Mg$_{3}$WO$_{6}$ (R$\bar{3}$, No. 148), Nb at the W position, 3a site at (0, 0, 0); r²SCAN with HSE06 band edges; ZPL energy for electron capture by the 0 charge state: 3.53 eV; relaxation energy for electron capture in charge state 0: 1.35 eV; average phonon energy for electron capture in charge state 0: 55 meV; lower limit on the Huang–Rhys factor for electron capture by a center of charge 0: 24.7; classical activation energy for non-radiative electron capture by a centre of charge 0: 0.87 eV; peak emission energy E$_{em}$ for electron capture at charge 0 (if radiative): 2.17 eV
NaSbF6 (Fm-3m), (100) surface, ending in F over NaSbF4; r²SCAN; F surface-atom displacement along the outward normal, referenced to the slab center: 0.04 Å
CuP$_{10}$ (P$\bar{1}$, No. 2), Se at the P position, Wyck. 2i, x/a = 0.25, y/b = 0.91, z/c = 0.55; r²SCAN+rVV10 with HSE06 band edges; zero-phonon line energy E$_{ZPL}$ for capture of a hole by the defect with charge 0: 1.22 eV; reorganization energy for hole capture by the q = 0 defect: 0.40 eV; mean phonon energy ħω for hole capture at q = 0: 25 meV; lower-bound estimate of the Huang–Rhys parameter S for hole trapping in charge state 0: 16.0; classical barrier ΔE$_{b}$ for non-radiative hole capture in the 0 charge state: 0.41 eV; peak emission energy E$_{em}$ for hole capture at charge 0 (if radiative): 0.82 eV
GaPSeS3 (P1), Se on S's site, site 1a at 0.15 0.09 0.74; r²SCAN with HSE06 band edges (remark: further charges may be stable); (+/0) thermodynamic transition level above the valence band edge: 0.13 eV; donor ionization energy (+/0): 3.00 eV
alpha-quartz SiO2 (P3221), B on Si's site next to N on O's site; HSE06; pair binding energy for B$_\text{Si}^{0}$ + N$_\text{O}^{+}$ → (B$_\text{Si}$-N$_\text{O}$)$^{+}$ (energy released on pairing): 2.85 eV; pair binding energy for B$_\text{Si}^{0}$ + N$_\text{O}^{0}$ → (B$_\text{Si}$-N$_\text{O}$)$^{0}$ (energy released on pairing): 1.73 eV; pair binding energy for B$_\text{Si}^{-}$ + N$_\text{O}^{0}$ → (B$_\text{Si}$-N$_\text{O}$)$^{-}$ (energy released on pairing): 0.23 eV; pair binding energy for B$_\text{Si}^{-}$ + N$_\text{O}^{-}$ → (B$_\text{Si}$-N$_\text{O}$)$^{2-}$ (energy released on pairing): -1.77 eV
Cu$_{2}$CdSiTe$_{2}$S$_{2}$ (Fmm2, No. 42), P at the Si position; HSE06 (remark: further charges may be stable); (+/-) thermodynamic transition level above the valence band edge: 0.81 eV; (+/-) thermodynamic transition level below the conduction band edge: 0.36 eV
TlTbS$_{2}$ (R$\bar{3}$m, No. 166), (10$\bar{1}$10)-oriented surface, terminated by S over TlTb, from the bulk band edges; HSE06 (remark: 4f levels left out); E$_{vac}$ − E$_{CBM}$: 2.80 eV
ordered Ga$_{0.75}$Al$_{0.25}$N (P$\bar{4}$3m, No. 215), Ga monovacancy; HSE06 (remark: further charges may be stable); (-/2-) thermodynamic transition level above the valence band edge: 2.28 eV; (-/2-) thermodynamic transition level below the conduction band edge: 1.35 eV; (2-/3-) thermodynamic transition level above the valence band edge: 2.74 eV; (2-/3-) thermodynamic transition level below the conduction band edge: 0.89 eV